aluminium arsenate (P2/c, #13), element: Al by DFT (r2SCAN) -> principal EFG component Vzz at Al -1.37 10²¹ V/m², EFG asymmetry parameter η at Al 0.45, NQCC of ²⁷Al 4.87 MHz, highest nuclear quadrupole resonance frequency of ²⁷Al 1.41 MHz
Mo2P3 (P-6m2, #187) by a learned potential, at 300 K with vibrations, on a structure that the potential relaxed and DFT didn't -> finite-temperature volume V at room temperature (MLIP, vibrations included) 15.45 Å³ per atom
SiNBr (Pca21, #29) by r2SCAN+rVV10 -> maximum phonon frequency ω_max at the Gamma point (no NAC) 980 1/cm, position of the strongest Raman peak between 120 and 400 cm⁻¹ 186 1/cm, differential Raman cross-section per unit volume of the most intense peak between 120 and 400 cm⁻¹ 332.5 10⁻⁹ per cm and steradian, total Raman dS/dΩ (non-LO modes, 120–400 cm⁻¹) 350.8 10⁻⁹ per cm and steradian, fraction of the full spectrum's integrated Raman intensity due to the strongest line from 120 to 400 cm⁻¹ 54 %
SrMgH4 (Cmc21) by DFT (r2SCAN) -> high-frequency relative permittivity 3.80, lowest zone-centre optical mode frequency 83 1/cm, wavenumber of the highest vibrational mode at the Brillouin zone center with TO–LO splitting 1448 1/cm, mean infrared-active phonon frequency 156 1/cm
ordered Hf0.25Ti0.75Os (Im-3m, #229) by DFT (r2SCAN) -> enthalpy of formation -0.76 eV/atom
GaBP2 (R3m, #160) by hybrid DFT (HSE06) -> theoretical minimum direct band gap 2.05 eV
InAlS3 (Cmc21) by r2SCAN+rVV10 -> electron density-of-states effective mass 0.38 mₑ, minimum directional electron effective mass 0.34 mₑ, effective electron mass mn* in the direction of largest mass 0.47 mₑ, energy of the next band above the CBM at the same k-point, relative to the CBM 0.91 eV, hole DOS mass 4.90 mₑ, lowest hole effective mass in any crystal direction 0.85 mₑ
OsTcWSc (P4/nmm, #129) by DFT (r2SCAN) -> enthalpy of formation -0.31 eV/atom
HgTl2SiTe4 (I-42m, #121) by DFT (r2SCAN) -> high-frequency relative permittivity 12.12
PaPb2O4Cl (P4/mmm, #123) by DFT (r2SCAN) -> enthalpy of formation -2.51 eV/atom
Lu2SnTe4 (Fd-3m) by DFT (r2SCAN) -> high-frequency relative permittivity 11.62
Tl2Mg4CaGe (P4/mmm, #123) by DFT (r2SCAN) -> mean atomic volume 24.8 Å³ per atom
CuNaK2F6 (Fm-3m, #225) by DFT (r2SCAN) -> largest site-resolved magnetic moment 1.22 μ_B, saturation magnetization 0.00 T, E(lowest non-FM order) − E(FM) -3 meV per magnetic atom
TaO4Cl (P21/m, #11) by r2SCAN+rVV10 -> mean atomic volume 14.3 Å³ per atom
Sr2H2IBr (P21/m, #11) by r2SCAN+rVV10 -> pressure derivative of the average refractive index (dn/dP) 37.08 10⁻³ per GPa, maximum stress-optic constant C 19.88 per TPa, largest longitudinal-mode acousto-optic figure of merit 67.6 10⁻¹⁵ s³/kg, largest Brillouin scattering figure of merit n⁷p²/ρv 426.9 10⁻⁹ m² s/kg
K2B2P2O7 (P-3m1) by r2SCAN+rVV10 -> net magnetization 0.00 μB/atom
Al3Pd2Y (P6/mmm, #191) by DFT (r2SCAN) -> ρ_calc 6.05 g/cm3, ΔE vs. competing phases -37 meV/atom, DOS at EF 0.38 per eV per atom
Na2CaC2O6 (P1, #1) by DFT (PBEsol) -> static εr 8.9
WMgH4 (I41/amd, #141), element: H by PET-MAD, harmonic, on a structure that the potential relaxed and DFT didn't -> lowest zone-center optical phonon frequency (MLIP, imaginary shown as negative) 129 1/cm, ω_max(Γ) (MLIP, no LO-TO splitting) 1631 1/cm, lowest phonon frequency at cell-doubling wavevectors from a machine-learning potential (negative if imaginary) 71 1/cm, most negative phonon frequency (MLIP, 0 if no imaginary modes) 0 1/cm, upper limit of the phonon spectrum predicted by an ML potential 1631 1/cm, average phonon frequency from a machine-learning interatomic potential 865 1/cm
PbPd4As3 (Imm2, #44) by r2SCAN, from the optical spectrum -> intraband plasma energy ħω_p 4.15 eV
caesium trifluoride (R-3m, #166) by r2SCAN+rVV10 -> enthalpy of formation -1.64 eV/atom
Ta2SnBa3O9 (P63/m, #176) by r2SCAN+rVV10 -> ρ_calc 7.11 g/cm3, ΔE vs. competing phases 143 meV/atom, E_coh per atom 6.49 eV/atom
IrAgO2 (R-3m, #166) by r2SCAN+rVV10 -> ρ_calc 10.49 g/cm3, ΔE vs. competing phases 236 meV/atom, E_coh per atom 4.62 eV/atom
HfBe2N2 (P63/mmc, #194) by time-dependent LDA -> position of the main maximum of −Im(1/ε) in TD-DFT 23.4 eV
TlCaP (P63/mmc, #194) by r2SCAN+rVV10 -> net magnetization 0.00 μB/atom
Be3Na2O4 (R32, #155) by DFT (r2SCAN) -> enthalpy of formation -2.42 eV/atom
Ni2BaSb2 (I4/mmm, #139) by r2SCAN+rVV10 -> solar absorptance αs (flat surface) 48 %, localised surface plasmon Q factor (−ε1/ε2) for 633 nm light 0.21, R(633 nm) 50 %, luminous transmittance in daylight (10 nm film) 47 %, polarization-dependent reflectance difference (633 nm) 12 points, ratio of the second-largest to the largest principal plasma energy 0.99
RhTaSi (Pnma, #62) by time-dependent LDA -> position of the main maximum of −Im(1/ε) in TD-DFT 23.0 eV
rubidium hydroselenide (P21/m, #11) by DFT (r2SCAN) -> mean atomic volume 29.4 Å³ per atom
Sc2Pb2O5 (Pbam, #55) by hybrid DFT (HSE06) -> theoretical VBM–CBM gap 2.55 eV
PbNiMg (Pnma, #62) by r2SCAN, from the optical spectrum -> intraband plasma energy ħω_p 4.35 eV
ScCuBaTe3 (Cmcm, #63) by HSE06+D3 -> net magnetization 0.00 μB/atom